Computed values

hexagonal Mg3Y3CuSi2 (No. 189) by WC → average DOS within approximately ±0.2 eV of the Fermi level 0.311 states/eV per atom
tetragonal Cu2SnSiAs4 (No. 121) by mTASK → average DOS within approximately ±0.4 eV of the Fermi level 0.354 states/eV per atom
triclinic NaGaP2Se3S3 (No. 1) by r2SCAN+D3(BJ) → me* 0.40 m_0
trigonal In3GaNAs3 (No. 156) by optB88-vdW → minimum optical phonon frequency ω_min at the Γ point (imaginary modes negative) 36.13 1/cm
Ta10MoW (C2/m), +1.5% biaxial strain in the (001) plane by PET-MAD-S 1.6 (machine-learned potential) → strain energy 4.964 meV per atom, ⟨σ∥⟩ (tension positive) 2.997 GPa
BaAuGe3 (I4mm) by DFT (PBEsol) → resistivity–mean free path product in the basal plane 14.69 10⁻¹⁶ Ω m², c-axis resistivity–mean free path product 62.01 10⁻¹⁶ Ω m², Poisson's ratio (Voigt–Reuss–Hill average) 0.286, polycrystalline P-wave velocity 3.824 km s⁻¹, polycrystalline transverse sound velocity 2.093 km s⁻¹, Debye temperature ΘD from the average sound velocity 247.8 K
monoclinic Pb2Cd2S3Te (No. 6), +3% [010] uniaxial strain by r2SCAN+SOC → strain energy 2.806 meV per atom, uniaxial stress σ (positive in tension) 0.975 GPa
rhombohedral SnAs2S2Te2 (No. 160) by DFT (LDA) → volume per atom 23.8 Å^3/atom
rhombohedral In2Sb2S3Se3 (No. 160) by DFT (r2SCAN) → reciprocal of the direction-averaged inverse hole effective mass 0.848 m_0
trigonal ZrMo3S6Te2 (No. 156) by rVV10 → average DOS within approximately ±0.4 eV of the Fermi level 0.239 states/eV per atom, Hill shear modulus 24.24 GPa, Young's modulus (Voigt–Reuss–Hill average) 62.59 GPa, elastic modulus C11 147.6 GPa, elastic modulus C12 52.32 GPa, elastic modulus C13 13.92 GPa
TiV2CN2 (P-3m1) by DFT (LDA) → average DOS within approximately ±0.2 eV of the Fermi level 0.629 states/eV per atom
rhombohedral TiV2C2 (No. 166) by DFT (PBEsol) → elastic modulus C33 469.6 GPa, elastic modulus C44 113.6 GPa, direction-averaged ωp 2.869 eV, ab-plane unscreened plasma frequency 2.949 eV, Drude ħω_p (c-axis component) 2.702 eV, ρ0λ averaged over transport directions 21.20 10⁻¹⁶ Ω m²
RbK2Cu3Cl6 (C2/m) by DFT (LDA) → theoretical energy band gap 2.93 eV
rhombohedral PbGeSeTe (No. 160) by DFT (PBEsol) → bulk modulus K 43 GPa
Li2SiS3 (Cc) by hybrid DFT (HSE06) → formation energy -1.17 eV atom⁻¹
trigonal ZrTiSe2Te2 (No. 156) by HSE06+D3(BJ) → formation energy -1.16 eV atom⁻¹